DFT results

Formula & Symmetry & System & Functional & N(E) within ~0.2 eV of E$_{F}$ [states/eV per atom] & E$_{strain}$ [meV/atom] & avg. in-plane stress (+ = tension) [GPa] \\
\hline
Zr-Mo-Zn compound ZrMoZn$_{4}$ & F-43m, no. 216 & (111) plane strained biaxially by +1%, remaining dimensions unchanged & DFT-HSE06 & 0.344 & 3.078 & 3.136 \\